Computed values

Calculations on Au1 Pd2 Zn3 in P4/mmm, no. 123 with AM05 yield a DOS within ~0.2 eV of E_F of 0.295 states/eV per atom.